Calculations on ordered Hg0.5Cd0.5Bi (space group P2_12_12_1) with r2SCAN yield a density of 9.34 g/cm³, an energy above competing phases of 49 meV/atom, a cohesive energy of 1.48 eV/atom and a states at Fermi level of 0.042 per eV per atom.
With r2SCAN+rVV10, we obtain for the cesium copper oxide Cs2CuO3 (space group P-1) a density of 4.52 g/cm³, an energy above competing phases of 266 meV/atom and a cohesive energy of 3.31 eV/atom.
With r2SCAN, we obtain for titanium digermanide (space group I4/mmm) a density of 6.66 g/cm³, a cohesive energy of 4.35 eV/atom and a states at Fermi level of 0.821 per eV per atom. Measurements on TiGe2 (TiSi2 type, Fddd) find a density of 6.69 g/cm³ (X-ray).
With r2SCAN, we obtain for the lithium copper sulfide Li5Cu9S9 (space group P3m1) a density of 4.20 g/cm³, an energy above competing phases of 26 meV/atom, a cohesive energy of 3.67 eV/atom and a states at Fermi level of 0.49 per eV per atom.
With r2SCAN, we obtain for inverse Heusler Co2NiAl a density of 7.49 g/cm³, an energy above competing phases of 105 meV/atom, a cohesive energy of 4.66 eV/atom and a states at Fermi level of 1.24 per eV per atom.
Calculations on Cl2 H5 Si2 (space group P1) with r2SCAN+D4 yield a density of 1.44 g/cm³.
Calculations on intermetallic Lu2Pt3Sn3 (space group P6_3/mcm) with r2SCAN yield a density of 12.32 g/cm³, an energy above competing phases of 118 meV/atom, a cohesive energy of 5.32 eV/atom and a states at Fermi level of 0.35 per eV per atom.
With r2SCAN, we obtain for SrTi(BO3)2 (space group R-3) a density of 3.73 g/cm³, an energy above competing phases of 8 meV/atom and a cohesive energy of 6.64 eV/atom.